1. Al2Te5 (I4/m): PET-OMat-S (machine-learned potential) bulk modulus 14 GPa
2. InSbS (Cm): SevenNet-l3i5+D3(BJ) (machine-learned potential) bulk modulus 32 GPa
3. YPtSn (P-62m): PET-OMat-S (machine-learned potential) bulk modulus 106 GPa
4. MnNi3Zn2 (P-3m1): r2SCAN bulk modulus 163 GPa